Simulation summary

* strontium lanthanum selenide (SrLa<sub>5</sub>Se<sub>6</sub>) in C2/m: r2SCAN+rVV10 rigidity modulus 35.9 GPa, E-modulus 92.2 GPa, Poisson's ratio (μ) 0.28, ρ 6.13 g/cm³, bulk modulus of elasticity 70.6 GPa, universal anisotropy index A^U 2.7
* Mg<sub>4</sub>Pd<sub>15</sub>Cu intermetallic in P4/mmm: DFT (r2SCAN) unscreened free-electron (Drude) plasma energy 5.23 eV, lowest bare plasma energy over all polarisations 5.02 eV, negative of the ratio of the real to the imaginary part of the permittivity at 633 nm 0.49, solar-weighted absorptance of an optically thick sample 31 %, visible light transmittance of a 10 nm film 26 %, hyperbolic spectral bandwidth Δ(ħω) 0.00 eV
* Mg<sub>5</sub>AgAu<sub>2</sub> intermetallic in Pbam: DFT (r2SCAN) shortest Mg–Ag bond length 2.75 Å, shortest Mg–Au bond length 2.82 Å
* Ti<sub>6</sub>MoRu intermetallic in I4/mmm: DFT (r2SCAN) cell volume per atom 16.3 A^3/atom
* W4Mn3 in P6/mmm: DFT (r2SCAN) cell volume per atom 14.2 A^3/atom
* Ba3PaPu2O9 in C2/m: r2SCAN shifted to the HSE06 gap refractive index extrapolated to infinite wavelength 2.62, ε<sub>∞</sub> 6.88, n(589 nm) 2.36, long-wavelength Δn 1.279, birefringence at a wavelength of 589 nm 0.508, direct-transition absorption onset at α = 1 × 10⁴ cm⁻¹ 0.92 eV
* thallium cerium yttrium sulfide (Tl<sub>3</sub>Ce<sub>2</sub>YS<sub>6</sub>) in C2/m: r2SCAN+rVV10 μ<sub>0M</sub> 0.071 T
* Ca3Cu2Al7 in R-3m: DFT (r2SCAN) CIE L* 82, CIELAB red-green coordinate a* 0.00, b* value 1, C* value in CIELAB color space 1
* vanadium nitride (V<sub>2</sub>N) in Pbcn: DFT (r2SCAN) V-3d N(E<sub>F</sub>) per eV per V atom 0.86, N-2p N(E<sub>F</sub>) per eV per N atom 0.048
* Au<sub>2</sub>Sn<sub>3</sub> intermetallic in C2/m: DFT (r2SCAN) plasma energy ħω_p 4.90 eV, square root of the mean-square Fermi velocity 7.88 ×10⁵ m/s, λ × ρ<sub>0</sub> 17.1 ×10⁻¹⁶ Ω m², smallest principal plasma frequency 3.82 eV, ħω_p (max) 5.68 eV, resistivity scaling figure of merit ρλ for the best axis 13.1 ×10⁻¹⁶ Ω m²
* C<sub>22</sub>H<sub>18</sub>N<sub>4</sub>O<sub>2</sub>S<sub>2</sub> in P-1: r2SCAN+rVV10 C 2p orbital occupancy per atom 2.7, carbon 2p band centre (filled states only, valence band top at zero) -4.99 eV, H 1s orbital occupancy per atom 0.7, hydrogen 1s band centre (filled states only, valence band top at zero) -6.22 eV, O 2p orbital occupancy per atom 4.6, oxygen 2p band centre (filled states only, valence band top at zero) -3.94 eV
* Si<sub>2</sub>As<sub>2</sub>O<sub>7</sub> in P-1: hybrid DFT (HSE06) calculated bandgap 6.02 eV